With rev-vdW-DF2, we obtain for Ta(NH)F3* → TaF3* + NH* on the N-terminated ε-TaN(10-11) surface (remark: the saddle has no imaginary mode on a rigid slab) a Ta-N separation at the saddle point for the dissociating bond of 2.99 Å, a q_Bader(ads) at the TS of -0.96 e and a ΔZPE‡ (forward) of -0.05 eV.